Computed values

compound; space group; case; theory; result
PbMg4SeTe4; I4/mmm; at 4 GPa; GGA-PBEsol; lowest zone-center optical phonon frequency (negative if imaginary) 31.10 cm⁻¹
Cs2MgH4; I4/mmm; -; PBEsol+SOC; lowest zone-center optical phonon frequency (negative if imaginary) 62.58 cm⁻¹
KYS2; R-3m; -; r²SCAN; "lowest zone-center optical phonon frequency (negative if imaginary) 107.3 cm⁻¹; average high-frequency dielectric constant 4.422; n_avg (long-wavelength limit, mean over directions) 2.103; birefringence (ne − no) -0.244"
HgAl2; Fm-3m; on the lattice of AuAl2; r²SCAN; lowest zone-center optical phonon frequency (negative if imaginary) 251.7 cm⁻¹